Simulation summary

## tetragonal InPb2SbO6 (space group P4/mmm)
DFT (PBEsol) results
remark: doubtful
harmonic average of the effective mass of holes over crystal directions: 0.704 mₑ

## moschelite (dimercury diiodide) (space group I4/mmm)
GLLB-SC results
harmonic average of the effective mass of holes over crystal directions: 0.614 mₑ

## GeSn2ZnO4 (space group P4/nmm)
DFT-LDA results
harmonic average of the effective mass of holes over crystal directions: 1.398 mₑ

## trigonal GeSiO4 (space group P321), under biaxial strain of -2.4% in the (0001) plane, other dimensions fixed
DFT (PBE) results
harmonic average of the effective mass of holes over crystal directions: 2.180 mₑ
energy difference ΔE with respect to the unstrained lattice: 5.669 meV atom⁻¹
half-trace of the in-plane stress tensor (compression negative): -2.090 GPa